Relaxed structures from a DFT study of these cases:
- the reaction Si(tfac)3* + Htfac(g) → Si(tfac)4* + H* (on O) (tfac = trifluoroacetylacetonate) at a top Si atom (originally bonded to 4 O) on amorphous SiO2 with 1.4 free OH per nm²
- the reaction Si(tfac)4* + 4 H* (on O) → Si vacancy holding 4 H + Si(tfac)4(g) (tfac = trifluoroacetylacetonate) at a top Si atom (originally bonded to 4 O) on amorphous SiO2 with 1.4 free OH per nm²
- the reaction Si* + 4 Htfac(g) → Si vacancy holding 4 H + Si(tfac)4(g) (tfac = trifluoroacetylacetonate) at a top Si atom (originally bonded to 4 O) on amorphous SiO2 with 1.4 free OH per nm²
- a top Si atom (originally bonded to 4 O) carrying 3 tfac (the surface has 3 H on its O atoms; tfac = trifluoroacetylacetonate) on amorphous SiO2 with 1.4 free OH per nm²
- a top Si atom (originally bonded to 4 O) carrying 4 tfac (the surface has 4 H on its O atoms; tfac = trifluoroacetylacetonate) on amorphous SiO2 with 1.4 free OH per nm²

They can include metastable forms and reference structures, such as a clean host or a free molecule. Learned potentials proposed many of the starting structures, and made any amorphous part.

A slab (C20F12H28O66Si29), relaxed in r2SCAN+rVV10 with the first 34 atoms held:
155
Lattice="12.0481 0 0 -0.1842 12.0409 0 0 0 30" pbc="T T F"
H 6.495 8.504 6
H 1.397 2.37 6.221
H 5.891 4.253 6.189
H 11.44 11.547 6.236
O 0.269 11.591 6.618
O 0.771 2.226 6.933
O 8.161 3.645 7.092
H 10.633 4.226 7.212
Si 6.606 3.958 7.436
Si 6.571 8.685 7.449
Si 0.771 0.764 7.654
O 7.192 10.182 7.744
H 2.94 4.14 7.884
Si 9.444 3.98 8.027
O 5.941 2.668 8.148
O 7.549 7.546 8.092
O 5.076 8.57 8.086
O 2.237 0.405 8.21
O 6.488 5.182 8.481
O 9.145 0.083 8.704
O 11.695 0.874 8.784
O 9.067 5.368 8.81
O 3.884 10.753 8.875
O 9.703 2.679 8.951
Si 7.654 6.183 8.968
Si 7.948 10.878 9.001
Si 3.326 0.06 9.346
Si 10.2 1.178 9.301
Si 4.285 9.267 9.312
O 8.806 9.659 9.647
O 2.968 8.441 9.835
O 6.863 11.426 10.101
O 5.329 9.28 10.562
O 2.308 11.819 10.685
Si 3.042 4.286 9.374
O 3.097 5.878 9.54
O 4.469 1.137 9.636
Si 5.365 2.457 9.622
O 4.416 3.689 10.029
O 1.816 3.648 10.239
O 6.7 2.327 10.526
O 7.353 6.41 10.542
Si 2.902 7.042 10.618
O 10.34 1.044 10.884
O 1.474 6.889 11.327
Si 9.127 9.448 11.257
O 9.078 3.181 11.633
O 4.16 7.084 11.642
O 11.743 3.148 11.7
O 10.57 10.037 11.659
Si 7.045 11.517 11.701
Si 7.66 2.446 11.787
Si 1.297 3.344 11.757
O 9.017 7.908 11.783
Si 10.428 2.279 11.943
Si 5.041 8.418 11.942
Si 7.667 6.992 12.019
O 7.993 10.282 12.074
Si 1.98 0.292 12.152
O 8.107 0.847 12.203
O 1.981 1.937 12.249
O 6.48 7.984 12.504
O 0.282 11.827 12.469
H 10.811 6.818 12.589
O 5.725 11.758 12.592
O 1.55 4.664 12.71
O 11.378 6.043 12.682
Si 0.936 6.206 12.701
O 4.199 9.368 12.91
O 6.804 3.016 12.989
Si 11.233 10.739 12.982
O 7.8 5.856 13.168
O 2.806 11.678 13.238
O 10.308 1.612 13.381
O -0.011 9.566 13.761
Si 9.074 0.577 13.941
O 1.413 7.242 13.872
Si 3.544 10.411 13.947
O 9.986 11.32 13.898
O 5.384 5.96 14.219
Si 5.951 11.968 14.249
O 7.545 11.624 14.41
H 4.7 5.344 14.491
Si 7.024 2.623 14.564
H 9.944 5.117 14.599
Si 6.925 5.616 14.569
Si 1.08 8.683 14.592
O 5.891 1.455 14.795
O 8.447 1.888 14.812
O 2.44 9.566 14.773
H 10.61 3.507 14.915
H 9.458 9.23 14.922
O 4.78 11.013 14.852
O 6.945 4.088 15.23
O 9.58 8.303 15.167
F 3.333 4.158 15.27
H 0.79 3.819 15.415
C 10.267 4.424 15.385
H 8.295 7.176 15.495
H 10.474 8.247 15.55
O 7.544 6.579 15.696
H 9.411 4.215 16.021
C 0.601 4.701 16.014
O 0.372 8.399 16.014
C 11.34 5.087 16.159
H 0.764 7.662 16.546
C 3.03 4.5 16.555
C 1.723 5.337 16.61
O 10.981 6.091 16.939
F 9.219 11.985 16.904
F 4.074 5.16 17.044
H 7.929 9.895 17.037
O 1.8 6.442 17.139
F 2.906 3.349 17.238
F 7.337 0.408 17.378
H 7.129 8.339 17.381
C 8.605 0.566 17.794
C 7.796 9.102 17.772
H 6.927 5.879 17.859
C 9.045 2.033 18.004
O 10.257 2.215 18.005
C 9.103 8.501 18.136
C 7.985 2.949 18.246
O 9.131 7.224 18.211
H 6.971 2.577 18.275
O 9.402 4.753 18.33
H 10.194 10.349 18.333
C 8.191 4.297 18.442
C 10.233 9.278 18.422
Si 10.44 6.095 18.576
C 7.061 5.223 18.722
F 1.682 9.009 18.708
H 7.354 9.561 18.661
C 11.391 8.665 18.825
F 0.434 10.776 18.844
H 0.463 2.4 18.895
H 6.144 4.668 18.903
O 11.754 4.962 19.007
O 11.586 7.408 18.966
F 8.536 11.934 18.963
C 0.559 9.499 19.226
H 1.688 3.446 19.605
H 7.288 5.858 19.579
C 0.712 2.993 19.78
C 11.736 4.054 19.904
O 9.901 6.174 20.318
F 0.681 9.483 20.568
H 0.743 2.346 20.653
C 10.835 4.1 20.985
C 10.033 5.202 21.145
H 10.859 3.333 21.741
F 7.888 5.41 22.087
C 9.193 5.386 22.404
F 9.49 6.545 23.002
F 9.382 4.4 23.287

A slab (C20F12H28O66Si29), relaxed in r2SCAN+rVV10 with the first 34 atoms held:
155
Lattice="12.0481 0 0 -0.1842 12.0409 0 0 0 30" pbc="T T F"
H 6.495 8.504 6
H 1.397 2.37 6.221
H 5.891 4.253 6.189
H 11.44 11.547 6.236
O 0.269 11.591 6.618
O 0.771 2.226 6.933
O 8.161 3.645 7.092
H 10.633 4.226 7.212
Si 6.606 3.958 7.436
Si 6.571 8.685 7.449
Si 0.771 0.764 7.654
O 7.192 10.182 7.744
H 2.94 4.14 7.884
Si 9.444 3.98 8.027
O 5.941 2.668 8.148
O 7.549 7.546 8.092
O 5.076 8.57 8.086
O 2.237 0.405 8.21
O 6.488 5.182 8.481
O 9.145 0.083 8.704
O 11.695 0.874 8.784
O 9.067 5.368 8.81
O 3.884 10.753 8.875
O 9.703 2.679 8.951
Si 7.654 6.183 8.968
Si 7.948 10.878 9.001
Si 3.326 0.06 9.346
Si 10.2 1.178 9.301
Si 4.285 9.267 9.312
O 8.806 9.659 9.647
O 2.968 8.441 9.835
O 6.863 11.426 10.101
O 5.329 9.28 10.562
O 2.308 11.819 10.685
Si 3.045 4.289 9.374
O 3.096 5.88 9.542
O 4.469 1.137 9.637
Si 5.366 2.457 9.623
O 4.419 3.691 10.028
O 1.82 3.651 10.24
O 6.7 2.323 10.531
O 7.346 6.41 10.54
Si 2.897 7.043 10.621
O 10.341 1.048 10.884
O 1.469 6.886 11.333
Si 9.125 9.444 11.256
O 9.079 3.183 11.634
O 4.153 7.088 11.647
O 11.746 3.156 11.693
O 10.568 10.037 11.656
Si 7.047 11.515 11.701
Si 7.661 2.448 11.791
Si 1.302 3.348 11.758
O 9.008 7.906 11.78
Si 10.433 2.286 11.939
Si 5.039 8.419 11.943
Si 7.661 6.988 12.018
O 7.992 10.281 12.076
Si 1.982 0.297 12.151
O 8.114 0.845 12.208
O 1.985 1.941 12.249
O 6.474 7.979 12.509
O 0.281 11.838 12.46
O 5.732 11.762 12.598
O 1.556 4.664 12.716
O 11.383 6.036 12.72
Si 0.941 6.206 12.713
H 10.812 6.813 12.709
O 4.2 9.376 12.909
O 6.805 3.01 12.997
Si 11.238 10.745 12.971
O 7.784 5.841 13.158
O 2.806 11.683 13.239
O 10.319 1.616 13.376
O 0.009 9.577 13.741
Si 9.077 0.582 13.923
O 1.424 7.248 13.877
Si 3.549 10.418 13.948
O 9.991 11.324 13.892
O 5.366 5.921 14.224
Si 5.96 11.968 14.256
O 7.555 11.624 14.42
H 4.69 5.316 14.538
Si 7.035 2.62 14.572
Si 6.916 5.607 14.564
Si 1.088 8.694 14.585
H 9.83 5.066 14.7
O 5.903 1.453 14.807
O 8.46 1.887 14.803
H 9.452 9.165 14.792
O 2.449 9.572 14.778
O 4.787 11.014 14.854
H 10.577 3.495 15.029
O 9.611 8.233 14.991
O 6.962 4.085 15.239
F 3.271 4.162 15.386
H 8.309 7.157 15.447
H 10.471 8.206 15.447
H 0.73 3.836 15.542
C 10.212 4.409 15.49
O 7.526 6.608 15.662
O 0.361 8.426 15.999
C 0.54 4.744 16.099
H 9.388 4.183 16.164
C 11.278 5.138 16.214
H 0.746 7.698 16.55
C 2.964 4.543 16.658
C 1.663 5.391 16.681
O 10.905 6.191 16.915
H 7.302 8.76 16.871
H 8.087 10.373 16.908
F 4.011 5.211 17.132
O 1.745 6.508 17.182
F 2.825 3.417 17.377
C 7.888 9.459 17.463
F 7.412 0.635 17.581
H 6.82 6.339 17.83
C 9.144 8.814 17.92
O 9.105 7.538 18.038
H 10.302 10.619 18.116
C 10.292 9.548 18.232
H 7.302 9.738 18.346
O 9.182 5.069 18.356
Si 10.315 6.352 18.529
C 7.951 4.75 18.647
F 1.719 9.091 18.645
F 0.573 10.93 18.634
O 9.789 2.393 18.702
C 11.409 8.887 18.683
C 7.91 0.949 18.802
C 8.566 2.355 18.761
C 7.623 3.421 18.789
C 6.912 5.808 18.779
H 6.583 3.174 18.946
O 11.535 7.628 18.858
H 0.307 2.707 19.04
F 8.794 0 19.129
O 11.548 5.172 19.057
H 5.956 5.374 19.058
C 0.609 9.671 19.089
H 7.212 6.54 19.53
F 6.89 0.864 19.674
C 0.391 3.223 19.997
C 11.462 4.335 20.017
H 1.401 3.637 20.06
O 9.764 6.593 20.247
F 0.676 9.722 20.433
H 0.229 2.52 20.809
C 10.559 4.521 21.082
C 9.827 5.679 21.147
H 10.52 3.808 21.888
F 7.716 6.197 22.057
C 9.005 6.019 22.386
F 9.448 7.154 22.939
F 9.064 5.054 23.31

A slab (C20F12H28O66Si29), relaxed in r2SCAN+rVV10 with the first 34 atoms held:
155
Lattice="12.0481 0 0 -0.1842 12.0409 0 0 0 30" pbc="T T F"
H 6.495 8.504 6
H 1.397 2.37 6.221
H 5.891 4.253 6.189
H 11.44 11.547 6.236
O 0.269 11.591 6.618
O 0.771 2.226 6.933
O 8.161 3.645 7.092
H 10.633 4.226 7.212
Si 6.606 3.958 7.436
Si 6.571 8.685 7.449
Si 0.771 0.764 7.654
O 7.192 10.182 7.744
H 2.94 4.14 7.884
Si 9.444 3.98 8.027
O 5.941 2.668 8.148
O 7.549 7.546 8.092
O 5.076 8.57 8.086
O 2.237 0.405 8.21
O 6.488 5.182 8.481
O 9.145 0.083 8.704
O 11.695 0.874 8.784
O 9.067 5.368 8.81
O 3.884 10.753 8.875
O 9.703 2.679 8.951
Si 7.654 6.183 8.968
Si 7.948 10.878 9.001
Si 3.326 0.06 9.346
Si 10.2 1.178 9.301
Si 4.285 9.267 9.312
O 8.806 9.659 9.647
O 2.968 8.441 9.835
O 6.863 11.426 10.101
O 5.329 9.28 10.562
O 2.308 11.819 10.685
Si 3.041 4.283 9.378
O 4.474 1.133 9.635
Si 5.371 2.454 9.625
O 3.104 5.875 9.565
O 4.414 3.682 10.031
O 1.806 3.646 10.234
O 6.712 2.33 10.522
O 7.319 6.407 10.532
Si 2.883 7.045 10.631
O 10.372 1.065 10.884
O 1.461 6.88 11.346
Si 9.117 9.438 11.258
O 9.087 3.187 11.641
O 11.73 3.223 11.737
O 4.138 7.099 11.68
O 8.976 7.903 11.745
O 10.551 10.045 11.66
Si 7.047 11.517 11.703
Si 7.666 2.444 11.791
Si 1.31 3.353 11.764
Si 5.034 8.448 11.945
Si 10.441 2.287 11.951
Si 7.657 6.984 12.011
O 7.973 10.268 12.076
Si 1.968 0.286 12.151
O 8.127 0.842 12.194
O 1.952 1.93 12.238
H 10.952 5.406 12.358
O 6.438 7.941 12.528
O 0.274 11.817 12.462
O 5.731 11.771 12.594
O 1.611 4.664 12.706
Si 0.964 6.198 12.745
O 11.402 6.112 12.829
O 4.19 9.393 12.906
O 6.803 2.992 12.992
Si 11.224 10.73 12.984
O 7.756 5.808 13.121
H 4.86 5.975 13.239
O 2.802 11.693 13.24
O 10.324 1.619 13.384
O -0.019 9.567 13.762
Si 9.074 0.585 13.933
O 1.425 7.251 13.893
O 9.979 11.329 13.897
O 5.208 5.464 13.976
Si 3.532 10.427 13.958
Si 5.952 11.971 14.256
Si 6.753 5.54 14.44
O 7.548 11.623 14.414
Si 7.019 2.621 14.576
Si 1.064 8.692 14.611
H 9.154 9.339 14.733
O 5.894 1.45 14.81
O 8.45 1.888 14.799
H 9.682 5.147 14.771
O 2.432 9.576 14.771
H 10.538 3.591 14.923
O 9.206 8.392 14.918
O 4.781 11.013 14.852
O 6.965 4.092 15.226
H 10.105 8.235 15.243
H 7.856 7.282 15.332
C 10.154 4.448 15.469
O 7.09 6.7 15.505
H 0.667 3.87 15.55
F 3.039 3.766 15.676
O 0.359 8.436 16.026
C 0.478 4.776 16.109
H 9.388 4.118 16.17
C 11.215 5.177 16.201
H 0.728 7.702 16.585
C 2.906 4.566 16.746
C 1.601 5.407 16.714
F 3.986 5.338 16.827
O 10.821 6.231 16.886
H 7.059 8.772 16.901
H 7.841 10.385 16.865
O 1.669 6.519 17.232
C 7.681 9.478 17.445
F 7.295 0.668 17.511
H 6.668 6.329 17.718
F 2.895 3.768 17.842
C 8.966 8.848 17.835
O 8.958 7.569 17.932
H 10.101 10.671 17.993
C 10.108 9.601 18.118
O 9.068 5.112 18.307
F 0.449 10.961 18.308
H 7.153 9.769 18.36
Si 10.179 6.417 18.476
O 9.668 2.425 18.619
C 7.832 4.787 18.577
C 11.239 8.966 18.574
C 7.784 0.987 18.737
C 8.445 2.39 18.689
C 7.505 3.458 18.714
C 6.781 5.836 18.686
F 1.551 9.138 18.703
O 11.377 7.716 18.793
H 6.463 3.212 18.863
H 5.832 5.396 18.983
C 0.423 9.789 18.955
F 8.663 0.036 19.074
O 11.414 5.267 19.069
H 11.958 2.614 19.384
H 7.073 6.6 19.407
F 6.757 0.908 19.599
H 1.234 3.713 19.764
C 0.259 3.363 20.101
C 11.334 4.477 20.068
O 9.583 6.704 20.172
F 0.38 10.053 20.277
H 0.327 2.905 21.084
C 10.409 4.69 21.109
C 9.649 5.831 21.111
H 10.378 4.016 21.949
F 7.5 6.282 21.958
C 8.79 6.2 22.316
F 9.157 7.392 22.802
F 8.888 5.3 23.3

A slab (C20F12H28O66Si29), relaxed in r2SCAN+rVV10 with the first 34 atoms held:
155
Lattice="12.0481 0 0 -0.1842 12.0409 0 0 0 30" pbc="T T F"
H 6.495 8.504 6
H 1.397 2.37 6.221
H 5.891 4.253 6.189
H 11.44 11.547 6.236
O 0.269 11.591 6.618
O 0.771 2.226 6.933
O 8.161 3.645 7.092
H 10.633 4.226 7.212
Si 6.606 3.958 7.436
Si 6.571 8.685 7.449
Si 0.771 0.764 7.654
O 7.192 10.182 7.744
H 2.94 4.14 7.884
Si 9.444 3.98 8.027
O 5.941 2.668 8.148
O 7.549 7.546 8.092
O 5.076 8.57 8.086
O 2.237 0.405 8.21
O 6.488 5.182 8.481
O 9.145 0.083 8.704
O 11.695 0.874 8.784
O 9.067 5.368 8.81
O 3.884 10.753 8.875
O 9.703 2.679 8.951
Si 7.654 6.183 8.968
Si 7.948 10.878 9.001
Si 3.326 0.06 9.346
Si 10.2 1.178 9.301
Si 4.285 9.267 9.312
O 8.806 9.659 9.647
O 2.968 8.441 9.835
O 6.863 11.426 10.101
O 5.329 9.28 10.562
O 2.308 11.819 10.685
Si 2.984 4.282 9.373
Si 5.346 2.491 9.62
O 3.042 5.873 9.576
O 4.477 1.14 9.651
O 4.349 3.689 10.019
O 1.751 3.635 10.228
O 6.683 2.564 10.502
O 7.354 6.42 10.539
Si 2.872 7.055 10.632
O 10.365 1.033 10.883
O 1.437 6.912 11.347
Si 9.165 9.489 11.262
O 9.11 3.194 11.727
O 4.121 7.118 11.68
O 10.638 9.99 11.69
Si 7.109 11.586 11.694
Si 7.647 2.505 11.768
O 11.714 3.108 11.765
Si 1.256 3.31 11.751
O 9.026 7.941 11.781
Si 5.063 8.433 11.942
O 8.046 0.944 11.988
Si 10.402 2.206 12.008
Si 7.7 7.002 12.002
O 8.058 10.344 12.081
Si 2.024 0.272 12.169
O 1.982 1.923 12.251
H 10.866 6.839 12.493
O 6.47 7.922 12.526
O 0.381 11.726 12.548
O 1.532 4.645 12.696
Si 0.97 6.195 12.727
O 5.837 11.736 12.685
O 11.397 6.112 12.845
O 6.787 3.07 12.987
O 4.3 9.385 12.966
Si 11.313 10.637 13.045
O 7.925 5.858 13.115
O 2.927 11.718 13.227
O 10.402 1.491 13.427
H 3.96 5.79 13.621
O 0.095 9.419 13.771
O 1.571 7.169 13.899
H 3.621 4.083 13.99
Si 3.669 10.473 13.97
O 10.157 11.201 14.024
Si 6.108 12.022 14.309
Si 9.382 0.565 14.416
C 4.052 5.002 14.372
H 10.178 5.433 14.403
Si 7.133 2.695 14.535
O 7.703 11.716 14.529
H 5.121 4.88 14.554
Si 1.242 8.628 14.607
Si 7.968 5.527 14.73
O 8.553 2.035 14.781
O 2.539 9.614 14.776
O 6.013 1.518 14.854
H 1.962 2.438 14.92
O 4.886 11.081 14.904
O 9.531 5.408 15.122
O 7.13 4.187 15.201
H 2.53 0.815 15.373
H 7.58 7.578 15.532
C 3.42 5.418 15.64
O 7.205 6.695 15.568
C 2.39 1.833 15.721
O 10.07 0.637 16.02
H 3.368 2.262 15.952
O 2.383 4.766 16.037
H 4.799 7.033 15.977
O 0.753 8.281 16.112
H 10.813 0.05 16.212
H 0.591 7.349 16.303
C 3.95 6.492 16.367
H 10.189 1.613 16.453
C 1.499 1.877 16.914
O 10.514 2.893 16.908
H 1.09 11.818 16.975
O 0.258 5.34 17.251
O 1.166 3.023 17.419
C 0.999 0.709 17.454
C 3.373 6.849 17.557
F 4.693 8.821 17.597
Si 1.769 4.609 17.69
F 8.265 1.814 17.809
C 9.915 3.554 17.763
F 10.995 10.663 17.849
H 11.284 7.767 17.957
H 5.446 2.568 18.053
O 3.384 3.883 18.112
C 11.301 5.644 18.059
O 2.436 6.216 18.161
F 7.599 3.821 18.282
C 10.22 4.833 18.285
C 3.84 8.085 18.318
C 8.63 2.958 18.395
C 0.184 0.637 18.626
H 4.603 1.157 18.734
C 11.373 6.981 18.713
F 2.802 8.853 18.656
C 4.855 2.21 18.891
C 11.566 11.234 18.947
C 3.598 2.994 19.016
H 9.489 5.226 18.979
H 0.302 7.116 19.18
F 0.547 10.444 19.3
O 11.884 1.531 19.384
O 1.231 4.492 19.392
H 10.585 7.115 19.449
F 4.465 7.711 19.447
F 8.807 2.715 19.701
H 5.442 2.262 19.81
F 10.668 11.209 19.922
C 2.701 2.767 20.065
C 1.59 3.569 20.201
H 2.908 2.005 20.799
F 11.508 3.746 21.22
C 0.743 3.518 21.471
F 0.867 2.35 22.104
F 1.177 4.486 22.307

A slab (C20F12H28O66Si29), relaxed in r2SCAN+rVV10 with the first 34 atoms held:
155
Lattice="12.0481 0 0 -0.1842 12.0409 0 0 0 30" pbc="T T F"
H 6.495 8.504 6
H 1.397 2.37 6.221
H 5.891 4.253 6.189
H 11.44 11.547 6.236
O 0.269 11.591 6.618
O 0.771 2.226 6.933
O 8.161 3.645 7.092
H 10.633 4.226 7.212
Si 6.606 3.958 7.436
Si 6.571 8.685 7.449
Si 0.771 0.764 7.654
O 7.192 10.182 7.744
H 2.94 4.14 7.884
Si 9.444 3.98 8.027
O 5.941 2.668 8.148
O 7.549 7.546 8.092
O 5.076 8.57 8.086
O 2.237 0.405 8.21
O 6.488 5.182 8.481
O 9.145 0.083 8.704
O 11.695 0.874 8.784
O 9.067 5.368 8.81
O 3.884 10.753 8.875
O 9.703 2.679 8.951
Si 7.654 6.183 8.968
Si 7.948 10.878 9.001
Si 3.326 0.06 9.346
Si 10.2 1.178 9.301
Si 4.285 9.267 9.312
O 8.806 9.659 9.647
O 2.968 8.441 9.835
O 6.863 11.426 10.101
O 5.329 9.28 10.562
O 2.308 11.819 10.685
Si 2.983 4.288 9.378
Si 5.345 2.492 9.619
O 3.027 5.878 9.576
O 4.475 1.141 9.655
O 4.355 3.694 10.016
O 1.758 3.636 10.246
O 6.686 2.54 10.505
O 7.344 6.42 10.537
Si 2.868 7.055 10.645
O 10.385 1.054 10.892
Si 9.166 9.484 11.251
O 1.453 6.908 11.39
O 10.643 10.014 11.625
O 9.117 3.19 11.726
O 4.132 7.107 11.673
Si 7.114 11.578 11.691
Si 7.658 2.489 11.764
O 11.746 3.124 11.831
Si 1.298 3.328 11.785
O 9.006 7.96 11.768
Si 5.065 8.418 11.933
O 8.063 0.93 12.009
Si 10.425 2.224 12.018
Si 7.706 7.018 11.99
O 8.067 10.349 12.079
Si 2.022 0.288 12.157
O 2.014 1.928 12.261
O 6.468 7.922 12.532
O 0.354 11.785 12.517
O 1.618 4.641 12.735
O 5.836 11.733 12.68
O 11.419 6.111 12.797
Si 0.974 6.179 12.762
O 4.294 9.396 12.932
O 6.8 3.038 12.992
Si 11.297 10.665 12.971
O 7.934 5.875 13.102
O 2.892 11.719 13.247
H 10.929 5.464 13.329
O 10.388 1.553 13.474
O 0.101 9.502 13.737
O 1.508 7.192 13.941
Si 3.653 10.456 13.943
O 10.115 11.226 13.926
Si 6.09 11.996 14.303
Si 9.349 0.56 14.392
F 4.093 3.586 14.393
Si 7.088 2.672 14.548
O 9.685 4.636 14.55
O 7.687 11.705 14.542
Si 8.189 5.304 14.601
Si 1.188 8.659 14.588
H 9.693 3.671 14.674
O 8.533 2.032 14.833
O 2.546 9.58 14.757
O 5.994 1.483 14.861
O 4.868 11.057 14.896
F 3.327 5.504 15.013
H 2.867 1.782 15.056
H 0.785 11.655 15.084
O 7.136 4.18 15.185
C 3.579 4.264 15.425
H 8.489 7.361 15.431
C 2.109 2.28 15.648
O 8.096 6.521 15.68
O 10.028 0.477 16.039
C 2.319 3.579 15.978
C 1.201 -0.001 16.081
C 1 1.479 16.085
O 0.595 8.478 16.083
H 10.108 11.603 16.222
H 10.861 1.122 16.263
H 3.813 8.358 16.343
H 2.056 11.78 16.28
O 11.951 1.97 16.434
F 4.533 4.333 16.377
H 0.735 7.659 16.574
H 5.064 7.19 16.731
O 1.546 4.279 16.761
H 0.372 11.541 16.803
H 10.887 4.239 16.976
F 9.822 9.845 16.972
C 4.385 7.927 17.17
H 9.353 5.093 17.315
O 2.798 6.259 17.582
C 10.349 4.864 17.688
H 4.95 8.711 17.667
F 4.796 1.767 17.754
O 0.36 6.147 17.915
C 11.085 6.128 17.965
H 9.347 7.295 18.04
C 3.453 7.239 18.089
C 10.417 7.295 18.201
Si 1.664 5.107 18.287
C 10.127 9.761 18.298
H 10.243 4.303 18.619
C 11.04 8.532 18.568
F 10.719 10.918 18.627
O 3.116 4.108 18.735
H 10.918 1.859 18.907
C 4.513 2.22 18.984
C 3.12 2.858 18.991
O 0.095 8.741 19.041
F 8.962 9.695 18.958
O 0.579 3.929 19.082
C 2.013 2.08 19.248
C 0.754 2.688 19.333
F 5.45 3.096 19.337
C 3.277 7.633 19.419
H 2.126 1.03 19.471
F 4.57 1.176 19.825
C 11.6 1.931 19.759
H 3.791 8.498 19.802
O 1.782 5.861 19.918
H 11.844 0.929 20.103
C 2.422 6.923 20.227
H 11.08 2.485 20.542
C 2.199 7.334 21.68
F 2.735 8.53 21.949
F 0.899 7.38 21.968
F 2.773 6.432 22.496
